cubic NbMn4Pt (F-43m, cubic); r2SCAN; mean Bader basin volume V_Bader of Nb: 14.6 Å³; mean Bader basin volume V_Bader of Mn: 11.9 Å³; mean Bader basin volume V_Bader of Pt: 21.1 Å³
monoclinic RbTlHfSe3 (P2_1/m, monoclinic); r2SCAN+rVV10; mean Bader basin volume V_Bader of Rb: 27.8 Å³; mean Bader basin volume V_Bader of Tl: 32.1 Å³; mean Bader basin volume V_Bader of Hf: 13.7 Å³; mean Bader basin volume V_Bader of Se: 33.7 Å³
rhombohedral BaSr2Mg2In2 (R-3m, rhombohedral); r2SCAN; mean Bader basin volume V_Bader of Ba: 33.9 Å³; mean Bader basin volume V_Bader of Sr: 25.5 Å³; mean Bader basin volume V_Bader of Mg: 17.1 Å³; mean Bader basin volume V_Bader of In: 67.1 Å³
monoclinic BiSnF5 (Cm, monoclinic); r2SCAN; mean Bader basin volume V_Bader of Bi: 17.0 Å³; mean Bader basin volume V_Bader of Sn: 21.3 Å³; mean Bader basin volume V_Bader of F: 14.0 Å³
GdNi5Si3 (Pnma); r2SCAN; mean Bader basin volume V_Bader of Gd: 15.5 Å³; mean Bader basin volume V_Bader of Ni: 12.4 Å³; mean Bader basin volume V_Bader of Si: 12.8 Å³
TiNbCu4 (Immm); r2SCAN; mean Bader basin volume V_Bader of Ti: 10.2 Å³; mean Bader basin volume V_Bader of Nb: 14.6 Å³; mean Bader basin volume V_Bader of Cu: 13.7 Å³
orthorhombic BaNi2Cu3 (Cmcm, orthorhombic); r2SCAN; mean Bader basin volume V_Bader of Ba: 24.9 Å³; mean Bader basin volume V_Bader of Ni: 14.2 Å³; mean Bader basin volume V_Bader of Cu: 15.1 Å³
rhombohedral Li6BiSb (R-3m, rhombohedral); r2SCAN; mean Bader basin volume V_Bader of Li: 4.0 Å³; mean Bader basin volume V_Bader of Bi: 61.1 Å³; mean Bader basin volume V_Bader of Sb: 60.0 Å³
Y4MgZn2Ga (R-3m); r2SCAN; mean Bader basin volume V_Bader of Y: 18.7 Å³; mean Bader basin volume V_Bader of Mg: 15.6 Å³; mean Bader basin volume V_Bader of Zn: 33.6 Å³; mean Bader basin volume V_Bader of Ga: 32.8 Å³
monoclinic VRu2Rh8 (C2/m, monoclinic); r2SCAN; mean Bader basin volume V_Bader of V: 9.0 Å³; mean Bader basin volume V_Bader of Ru: 13.5 Å³; mean Bader basin volume V_Bader of Rh: 14.2 Å³
triclinic C11H15BO3 (P-1, triclinic); r2SCAN+rVV10; mean Bader basin volume V_Bader of C: 9.7 Å³; mean Bader basin volume V_Bader of H: 5.9 Å³; mean Bader basin volume V_Bader of B: 2.1 Å³; mean Bader basin volume V_Bader of O: 15.9 Å³
hexagonal Zr9Zn4O3 (P6_3/mmc, hexagonal); r2SCAN; mean Bader basin volume V_Bader of Zr: 17.9 Å³; mean Bader basin volume V_Bader of Zn: 18.1 Å³; mean Bader basin volume V_Bader of O: 10.4 Å³